LDA gives Li₃Ba₂TaN₄ [C2/c] (remark: doubtful: it includes the strain energy of another functional's geometry) a formation energy of -1.34 eV/atom.
r2SCAN gives HfZrMoRh [F-43m] a density of states within about 0.4 eV of the Fermi energy of 0.799 states/eV per atom.